Simulation summary

* wurtzite AlN (P63mc), O on N's site next to Sc on Al's site, charge 0, spin 1/2, about C1 symmetry, nucleus: Al with 3 N at 1.89 to 1.92 Å and 1 O at 1.96 Å, 2.94 Å from the atom with the most spin: r2SCAN on HSE06 geometries quadrupole coupling eQVzz/h of ²⁷Al 8.98 MHz, net spin on the atom (in its Voronoi cell) 0.188 electrons
* V_Ga near the HfO2/GaAs(110) interface, 1.1 Å into the GaAs from interface 2, the lower (110) face of GaAs against HfO2, at a site bonded to 3 As + 1 O, Fermi level at the VBM of GaAs, against α-Ga: r2SCAN (remark: one site in one model; includes a wider rearrangement of the stack; not converged with the cell's size; not checked against measurements) formation energy (charge -2) 3.56 eV, formation energy (charge -3) 3.71 eV
* monoclinic O2Zr, vacancy on Zr's site, q = -4, defect density 1×10²⁰ cm⁻³, without phonon-carrier scattering, orientational average: HSE06 (partly with r2SCAN force constants) + T-matrix and Boltzmann transport (remark: the same calculation in r2SCAN missed its lab check on dopants that give free carriers; the defect's scattering is probably a little low; the change in the bonds probably reaches beyond the atoms calculated; the host's anharmonic force constants fit less well than usual; a lower structure may have been missed; this charge state may not be the stable one) reduction of the lattice thermal conductivity at 300 K 31 %, added thermal resistivity at 300 K 42 m K/kW
* Si(100)-(2×1), with one NH2 and one H on each dimer, and every NH2 on the same side of the row, reaction N-H* + SiH3(NiPr2) → N-SiH3* + HNiPr2 (first ligand exchange), 1.18 nm² cell: transition-state theory on rev-vdW-DF2//r2SCAN+rVV10 (remark: r2SCAN+rVV10 missed its lab check on barriers) log10 of the rate constant of crossing the barrier in s⁻¹ (from the adsorbed state, 100 °C) 1.8, log10 of the rate constant of crossing the barrier in s⁻¹ (from the adsorbed state, 200 °C) 3.9, log10 of the rate constant of crossing the barrier in s⁻¹ (from the adsorbed state, 300 °C) 5.2, log10 of the rate constant of crossing the barrier in s⁻¹ (from the adsorbed state, 400 °C) 6.2
* Si-O cleavage by aqueous HF/HCl in a Si(OSiH3)3-OSiH3 cluster representing SiO2, 1 M pre-complexed etchant, +3 explicit H2O, associative route: LC-ωPBE-D3(BJ)/SMD//B3LYP-D4 (remark: this method missed its lab check; the change with temperature is unreliable) log10 of the Eyring rate per bond in s⁻¹ (80 °C, 1 mol/L of preassociated etchant) 0.2
* SrTiO3 with an amorphous structure, reaction Sr-O + HF → Sr-F + H-O of one molecule with one Sr-O bond, one representative 2.59 Å Sr–O bond, attacked Sr bonded to 7 O, leaving O bonded to 1 Ti and 3 Sr at 106°, 110° and 118° to the bond, before the molecule arrives: r2SCAN+rVV10 (remark: a learned potential made the glass) Bader charge of the attacked Sr 1.63 e, Bader charge of the leaving O -1.27 e
* anatase TiO2(001) ALD starting surface with 4.7 terminal hydroxyls (OH) per nm², reaction O-TiF3* + H2O → O-TiF2(OH)* + HF (co-reactant's ligand exchange; following O-H* + TiF4 → O-TiF3* + HF; the grafted Ti is bonded to one O and one OH of the surface), surface cell area 1.28 nm²: transition-state theory on r2SCAN+rVV10 (remark: this method missed its lab check on barriers; the products lie above the transition state) log10 of the rate of crossing the barrier in s⁻¹ (from the gas at 1 Torr, per free site, 100 °C) 0.6, log10 of the rate of crossing the barrier in s⁻¹ (from the gas at 1 Torr, per free site, 200 °C) 0.8, log10 of the rate of crossing the barrier in s⁻¹ (from the gas at 1 Torr, per free site, 300 °C) 0.9, log10 of the rate of crossing the barrier in s⁻¹ (from the gas at 1 Torr, per free site, 400 °C) 1.0, log10 of the rate constant of crossing the barrier in s⁻¹ (from the adsorbed state, 100 °C) 2.2, log10 of the rate constant of crossing the barrier in s⁻¹ (from the adsorbed state, 200 °C) 4.2
* H interstitial in amorphous In-Sn-O (In:Sn = 9:1), model 3 (153 atoms/cell): HSE06 (remark: a learned potential made the glass; the activation energy is too high, to judge by measurements on In-Ga-Zn oxides) long-range migration barrier from the deepest site (charge +1) 1.25 eV
* reaction NiCp(NO)(g) + 2 SiH3CH3(g) → NiSi2(s) + 3/4 CpH(g) + 5/8 C2H2(g) + HCN(g) + CO(g) + 41/8 H2(g): r2SCAN+rVV10//rev-vdW-DF2 (remark: this method missed its lab check, putting depositions too far uphill) electronic reaction energy 2.45 eV, reaction free energy with each gas at 1 bar (200 °C) -1.46 eV, reaction free energy with each gas at 1 bar (300 °C) -2.14 eV, reaction free energy with each gas at 1 bar (400 °C) -2.83 eV
* Mo(110)/wz-Al0.67Sc0.33N(0001)/Mo(110) heterostructure under short-circuit conditions, 8 cation planes thick, ordered alloy with zigzag chains of the rarer cation, bcc Mo strained to fit the film, single domain, with Y in place of all the outermost cations at its top interface, polarized away from the top interface: RPBE on r2SCAN+rVV10 geometries (remark: not checked against measurements; carriers spilled into the film in r2SCAN+rVV10, so barriers and fields reflect a pinned band edge, not the interface) out-of-plane electric field in the film (negative if it opposes the polarization) 10.3 MV/cm
* atom of tantalum bound to the silicon-terminated (10-12) face of TaSi2 already covered with 5.2 chlorine atoms per square nanometer, 1.53 nm² surface supercell: rev-vdW-DF2 (remark: the surface itself rearranges) shortest bond from adsorbate Ta to surface Si 2.54 Å, shortest bond from adsorbate Ta to surface Ta 2.56 Å
* β-Si3N4(0001) functionalized with 6.0 NH2 and 6.0 NH per square nanometer, reaction N-SiH(NH2)(NMe2)* + NH3 → N-SiH(NH2)2* + HNMe2 (co-reactant's ligand exchange; following N-H* + SiH(NMe2)3 → N-SiH(NMe2)2* + HNMe2 and then N-SiH(NMe2)2* + NH3 → N-SiH(NH2)(NMe2)* + HNMe2; the grafted Si is bonded to one NH of the surface), 1.50 nm² surface cell: r2SCAN+rVV10 length of the new Si-N bond in the product 1.72 Å